{"compound": "bare Pt(111) surface", "system": "surface Pt atom (bonded to 9 Pt, and to C of the adsorbate; 0.2 Å above the adsorbate-free surface's top heavy atom; one of 3 alike) beside the adsorbed product of the step CCTBA → CO* + C11H10Co2O5* (CCTBA dissociates at its Co-C bond), adsorbed at a surface density of 0.94 × 10¹⁴ per cm²", "method": "r2SCAN+rVV10", "remark": "the program warned about the relaxation's electronic state; the product may have lower forms", "Pt-Pt bond length (min) [Å]": 2.71, "longest Pt-Pt bond distance [Å]": 2.99, "length of the Pt-C bond to the adsorbed species [Å]": 1.97}